DFT results

We ran r²SCAN+rVV10 on one NH3 molecule in borosilicate glass with four B to 15 Si (modelled as Si30B8O72) (at one cell's bottleneck, in a ring of 8 Si, 2 B and 10 O atoms, centred 2.02 Å from the nearest atom of the undisturbed glass, closest contact H to O 2.28 Å, at the transition state) (remark: the glass is a bond-switching model) and found that its harmonic wavenumber of the guest with the glass held still (7th highest mode) is 440 cm-1, its harmonic wavenumber of the guest with the glass held still (8th highest mode) is 430 cm-1, its harmonic wavenumber of the guest with the glass held still (9th highest mode) is 270 cm-1, its harmonic wavenumber of the guest with the glass held still (10th highest mode) is 200 cm-1 and its harmonic wavenumber of the guest with the glass held still (11th highest mode) is 150 cm-1.
When one triplet O2 molecule in amorphous ZrSiO4 (at one cell's bottleneck, in a ring of 2 Zr, 3 Si and 5 O atoms, centred 1.89 Å from the nearest atom of the undisturbed glass, closest contact O to O 2.21 Å, at the transition state) is calculated with r²SCAN+rVV10 (remark: a learned potential made the glass; the search can miss sites where the gas takes an electron or reacts), the harmonic wavenumber of the guest with the glass held still (highest mode) is 1410 cm-1, the harmonic wavenumber of the guest with the glass held still (2nd highest mode) is 360 cm-1, the harmonic wavenumber of the guest with the glass held still (3rd highest mode) is 270 cm-1, the harmonic wavenumber of the guest with the glass held still (4th highest mode) is 240 cm-1 and the harmonic wavenumber of the guest with the glass held still (5th highest mode) is 200 cm-1.